Computed values

Cd2ZnSeTe2 (space group Imm2), (010) surface, 4.4 Å film by DFT (r2SCAN) -> IP 5.5 eV
Sb2SSeTe (space group #6), two-dimensional structure, 2 layers by PBE+D3(BJ) (remark: doubtful) -> IP 4.8 eV